Simulation summary

At the r2SCAN+rVV10 level, a free-standing (010) film of 6 cation layers cut from polar orthorhombic (Pca21) ZrO2 (polar axis c, with 2 NH3 taken up on each face per 27 Å² cell) (remark: not checked against measurements; the lowest empty level may be a vacuum state; sensitive to the arrangement of H; the k-mesh can miss a band edge) shows an EA (average of both surfaces) of 0.45 eV and a calculated Eg (counting any surface states) of 4.1 eV. At the r2SCAN+rVV10 level, a free-standing (100) slab of tetragonal (P42/nmc) Hf₀.₅Zr₀.₅O₂ with 8 cation layers (indexed using lattice parameters 3.6, 3.6 and 5.2 Å, alternating planes of hafnium and zirconium, uptake of 3 HF per 37 Å² cell on each face) (remark: not checked against measurements; it may have no barrier to the lower form; sensitive to the arrangement of H; only metastable; the k-mesh can miss a band edge) shows a bulk-referenced EA on the higher-vacuum-level side of the slab of 3.08 eV and a bulk-based EA of the surface with the lower E_vac of 2.57 eV.